MACE-MPA-0 (machine-learned potential) run on Ti5TaAl6 in Cmmm, neutral Ti vacancy (next to 8 Al and 4 Ti), 36-atom cell, from the pure elements finished: E_form = 1.89 eV
DFT-HSE06 run on (100) ordered Sr₃In₀.₅Al₀.₅ surface in No. 139, slab thickness = 11.4 Å (remark: doubtful: it includes the strain energy of another functional's geometry) finished: surface energy γ = 0.43 J/m^2
BEEF-vdW run on Y₂AgCu₄Ga₃ in No. 115, neutral vacancy on the Ga sublattice (VGa) (5-fold site), 30-site supercell finished: average DOS within approximately ±0.4 eV of the Fermi level = 0.553 states/eV per atom
DFT (LDA) run on La₂PtAl₃ in No. 166 finished: average DOS within approximately ±0.4 eV of the Fermi level = 0.611 states/eV per atom
DFT-HSE06 run on Sc4Ir2Si, (0001) film, about 15 Å thick (on the ordered crystal's own axes), with Ti for the outermost Sc finished: average DOS within approximately ±0.2 eV of the Fermi level = 0.210 states/eV per atom, spin polarization P close to the Fermi level = -95.57 %, maximum local spin moment = 0.852 Bohr magnetons
DFT-HSE06 run on (100) Ba₂TbNbO₆ surface in No. 87, slab thickness = 11.9 Å finished: VBM depth below vacuum = 5.87 eV
DFT-PBEsol run on Sr2GeAsSb in P-1, (010) surface, 14.0 Å film finished: surface energy γ = 0.27 J/m^2
DFT-HSE06 run on Ra2AuO3 in Immm, (001) surface, 13.4 Å film (remark: doubtful: it includes the strain energy of another functional's geometry) finished: surface energy γ = 0.48 J/m^2
DFT-HSE06 run on BaPdGa₆ in No. 123, neutral vacancy on the Ga sublattice (VGa) (next to 5 Ga), 32-site supercell finished: average DOS within approximately ±0.4 eV of the Fermi level = 0.314 states/eV per atom
DFT (LDA) run on HfPtSe2Te2 in Cm, sheet, 1 layer (remark: doubtful: it includes the strain energy of another functional's geometry) finished: E_form = -0.63 eV atom⁻¹
DFT-HSE06 run on anatase TiO₂, Y-for-Ti substitution (YTi), 1-in-18 replacement finished: a = 3.785 Å, lattice constant c = 9.712 Å, average bond length at the dopant site (6 nearest neighbors) = 2.170 Å, lattice volume change on a per-atom basis = 2.617 %
HSEsol run on (110) W₄Ir₅Zn surface in No. 123, slab thickness = 7.8 Å (remark: doubtful: it includes the strain energy of another functional's geometry) finished: surface energy γ = 3.79 J/m^2
DFT-HSE06 run on (100) ordered GaAs₀.₄Sb₀.₆ surface in No. 119, slab thickness = 8.4 Å finished: electron affinity χ = 3.83 eV
DFT-r2SCAN run on Hf5CN4 in C2/m, (100) surface, 18.5 Å film finished: work function = 3.91 eV
DFT-PBEsol run on (100) KFeAs surface in No. 129, slab thickness = 3.8 Å finished: average nearest-neighbor distance = 2.573 Å, slab thickness between the outermost nuclei = 3.194 Å, shortest interatomic distance = 2.307 Å
DFT-HSE06 run on YRh₄Si₂ in No. 136, neutral Rh-on-Si antisite defect (RhSi), 28-site supercell finished: average DOS within approximately ±0.4 eV of the Fermi level = 0.470 states/eV per atom
SOGGA run on (100) Zr₂Ni₂Sn surface in No. 136, slab thickness = 10.5 Å (remark: doubtful: it includes the strain energy of another functional's geometry) finished: surface energy γ = 2.17 J/m^2
DFT-PBEsol run on Fe₄Pt₃Pd in No. 2 finished: net magnetic moment μ = 1.62 μ_B/atom
DFT-PBEsol run on FrLiAg₂S₂ in No. 12 finished: E_form = -0.62 eV atom⁻¹
DFT-HSE06 run on Ce₄Rh₁₂Si in No. 229, neutral vacancy on the Ce sublattice (VCe), 34-site supercell finished: average DOS within approximately ±0.4 eV of the Fermi level = 0.721 states/eV per atom
HISS run on Sn3Ge2S5Se5 in Cm, sheet, 2 layers (remark: doubtful) finished: electron affinity χ = 5.29 eV
HLE16 run on stannite-type Cu₂ZnGeS₄, Rh-for-Cu substitution (RhCu), 1-in-8 replacement finished: theoretical HOMO-LUMO gap = 0.168 eV
DFT-HSE06 run on AgHg₂AlTe₄ in No. 121, In-for-Hg substitution (InHg), 10% In-doped finished: theoretical widest band gap in the vicinity of the Fermi level = 0.835 eV, theoretical HOMO-LUMO gap = 0.000 eV
r2SCAN+rVV10 run on SbTe in No. 164, Sc-for-Sb substitution (ScSb) (site 1 of 3), 1-in-18 replacement finished: a = 4.294 Å, lattice constant c = 24.37 Å, average bond length at the dopant site (6 nearest neighbors) = 2.966 Å, lattice volume change on a per-atom basis = 0.011 %
DFT-r2SCAN run on LuWN3 in R3c finished: E_form = -1.17 eV atom⁻¹
r2SCAN+rVV10 run on Mo₃SnS₆Se₂ in No. 156, neutral vacancy on the Mo sublattice (VMo) (site 3 of 3), 36-site supercell, all Δμ = 0 relative to the elemental phases finished: E_form = 5.86 eV
DFT-r2SCAN run on (11-20) SrMgPd₄Sn₂ surface in No. 166, slab thickness = 9.0 Å finished: average nearest-neighbor distance = 2.697 Å, slab thickness between the outermost nuclei = 7.002 Å, shortest interatomic distance = 2.573 Å
r2SCAN+rVV10 run on La6RhCo2 in P-31m, (11-20) surface, 13.9 Å film finished: average DOS within approximately ±0.2 eV of the Fermi level = 0.982 states/eV per atom
DFT-PBEsol run on Rb₂CdZn₂S₄ in No. 12, neutral vacancy on the Zn sublattice (VZn), 36-site supercell, all Δμ = 0 relative to the elemental phases finished: E_form = 3.11 eV
PET-OMAD-S (machine-learned potential) run on Sc₂SbSe in No. 62, Mo-for-Sb substitution (MoSb), 1-in-8 replacement finished: ΔE_sub = 4.52 eV
DFT-r2SCAN run on TaWGe in No. 189 finished: E_form = -0.15 eV atom⁻¹
DFT-PBEsol run on Co₂PdNi₂, (10-11)-oriented slab, thickness: approx. 9 Å, indexing: ordered cell, substitution: Ru for outermost Pd finished: net magnetic moment μ = 1.07 μ_B/atom